Computed values

Compound & Space group & System & Method & Remark & Maximum zone-center phonon frequency (no LO-TO splitting) [cm⁻¹] \\
\hline
K2HfTeO6 & Fm-3m & -2.4% uniaxial strain along [001] & r2SCAN+D3(BJ) & without LO-TO splitting & 899 \\
tetragonal BSi2P & No. 122 & pressure: 4 GPa & PBEsol+D3 & without LO-TO splitting & 810 \\
rhombohedral Pb3Zn2Se5 & No. 160 & under biaxial strain of +1% in the (0001) plane & r2SCAN+rVV10 & without LO-TO splitting & 241 \\
tetragonal Ti4RuPd & No. 123 & - & PET-MAD-S 1.6 (machine-learned potential) & without LO-TO splitting & 317 \\